DFT results

[PBEsol] triclinic Cd2B2O5 (P-1): formation energy = -1.9 eV per atom